DFT results

compound  space group  case  functional  remark  vacuum work function [eV]
Ta<sub>2</sub>CN  Cmc2<sub>1</sub>, #36  (110)-oriented surface, 12.4 Å slab  mBEEF  -  3.00
Zn<sub>3</sub>La<sub>2</sub>Ba  P4/mmm, #123  (110)-oriented surface, 5.3 Å slab  optB88-vdW  -  1.76
NiVGe  P2<sub>1</sub>/m, #11  (010)-oriented surface, 6.1 Å slab  LDA  -  4.87
Zr<sub>2</sub>MgN  R3m, #160  (11-20)-oriented surface, 8.2 Å slab  r2SCAN+rVV10  -  3.22
AuAg8  I4/mmm  (110) surface, 18.2 Å film  HSE06  -  4.13
U2PN2  P-3m1  (10-11) surface, 5.8 Å film  optPBE-vdW  -  2.64
AlGeP  P3m1, #156  (11-20)-oriented surface, 5.9 Å slab  LDA  -  5.12
GaRhV<sub>2</sub>  I4/mmm, #139  (100)-oriented surface, 10.3 Å slab  HSEsol  -  4.64
Zn<sub>4</sub>Rh<sub>2</sub>Mg<sub>3</sub>  C2/m, #12  (100)-oriented surface, 8.3 Å slab  r²SCAN  -  3.78
Y2NiIn  -  (110) film, about 7 Å thick (on the ordered crystal's own axes)  GGA-PBEsol  -  3.44
Cu<sub>2</sub>AgMg  I-4m2, #119  (100)-oriented surface, 5.8 Å slab  HSE06  doubtful  4.12
Ni<sub>4</sub>MgAs<sub>2</sub>  P4<sub>2</sub>/mnm, #136  (001)-oriented surface, 7.3 Å slab  HSE06  -  4.83
Sc<sub>2</sub>Sb  -  (101)-oriented film, t ≈ 7 Å, outermost Sc atoms replaced with Y  r²SCAN  -  3.10
Ni4CuSe8  F-43m  (001) surface, 14.8 Å film  GGA-PBEsol  -  5.22
Ga2Al3O8  C2/m  (100) surface, 13.5 Å film  GGA-PBEsol  -  6.96
BiPtS  P2<sub>1</sub>3, #198  (001)-oriented surface, 12.6 Å slab  GGA-PBEsol  -  4.48
Al<sub>3</sub>ZnSc<sub>2</sub>  P6<sub>3</sub>/mmc, #194  (10-10)-oriented surface, 4.6 Å slab  r2SCAN+rVV10  -  3.73
Y2PdCuAl4  Amm2  (010) surface, 10.6 Å film  GGA-PBEsol  -  4.04
Zn<sub>3</sub>AuMg<sub>4</sub>  R-3m, #166  (10-10)-oriented surface, 5.3 Å slab  BEEF-vdW  -  3.94
Mo<sub>6</sub>WNb<sub>3</sub>  P2<sub>1</sub>/m, #11  (100)-oriented surface, 15.0 Å slab  HSE03  -  3.55
TiRb<sub>2</sub>F<sub>5</sub>  Immm, #71  (010)-oriented surface, 9.5 Å slab  GGA-PBEsol  -  3.05
VMoS<sub>4</sub>  -  atomically thin sheet  r²SCAN  -  6.14
InNi<sub>2</sub>Sc<sub>2</sub>  -  (100)-oriented film, ~7 Å thick, indexed on the ordered crystal's axes, outermost Ni replaced by Fe  r²SCAN  -  3.40
Zn<sub>4</sub>Rh<sub>2</sub>GeSi  P-6m2, #187  (11-20)-oriented surface, 4.1 Å slab  GGA-PBEsol  -  4.70